{"formula": "Al5Se8(001)", "sg": "F-43m", "case": "15.6 Å slab", "xc": "GGA-PBEsol", "γ_surf [J/m2]": 0.16}